First-principles data

Task: estimate the HSE result for the (010) surface of Sc6SiS5 (C2/m) (16.5 Å film).
Answer: average DOS within approximately ±0.2 eV of the Fermi level 0.395 states/eV per atom

Task: estimate the DSH result for a neutral I vacancy (4-fold site) in KYIn2I6 (R3) (30-atom cell).
Answer: calculated ε(lowest unoccupied) − ε(highest occupied) 2.097 eV, M_tot per cell 1 Bohr magnetons and largest local spin magnetic moment μ_spin 0.323 Bohr magnetons

Q: What does GGA-PBEsol give for the (0001) surface plane of MoPt₃Pd₃ (P6₃/m) (slab thickness = 11.2 Å)?
A: The electron work function is 5.29 eV.

Task: estimate the HSE result for the (112̄0) surface plane of MgCuP (P6₃mc) (slab thickness = 9.9 Å) (remark: doubtful: the cells may differ in a second way, such as a distortion that only some of them made, so their differences needn't come from the stated change).
Answer: calculated VBM–CBM gap 1.31 eV

Q: What does MACE-MPA-0 (machine-learned potential) give for Cu incorporated on the Pt sublattice (CuPt) (next to 2 Pt, 4 Si, 4 Ti and 2 Zr) in ZrTiPt₂Si₂ (Pmc2₁) (site fraction 1/8)?
A: The energy of substitution is 1.47 eV.

Q: What does r²SCAN give for CdZn₃S₂Te₂ (P3m1)?
A: The average volume per atom is 25.5 Å^3/atom.

Task: estimate the MACE-MPA-0 (machine-learned potential) result for Co substituting for Pt (12-fold site) in Sc2Pt3CuSi4 (P-4m2) (1 in 12).
Answer: energy of substitution 0.90 eV

Task: estimate the HSE result for P incorporated on the N sublattice (PN) in Ge₂N₂O (Cmc2₁) (x_P = 12.5%).
Answer: unit cell dimension a 9.408 Å, b 5.846 Å, c 5.236 Å, avg. dopant–NN distance (3 neighbors) 2.242 Å and lattice volume change on a per-atom basis 3.510 %

Task: estimate the HSE result for the (100) surface plane of Al₄PAs₂Sb (I4̄2m) (slab thickness = 8.6 Å).
Answer: calculated minimum direct band gap 0.725 eV

Task: estimate the GGA-PBEsol result for the (010) surface of CaMn2Bi2 (P21/m) (4.0 Å film) (remark: not the ground state).
Answer: calculated VBM–CBM gap 0.00 eV

Q: What does TASK give for Sn₂SiSe₃S (Cm)?
A: The direction-averaged hole mass m_h (harmonic mean) is 0.270 m0.

Q: What does r²SCAN give for the (100) surface plane of KMnTe₂ (I4̄m2) (slab thickness = 6.4 Å)?
A: The total magnetic moment per atom is 1.00 μ_B/atom.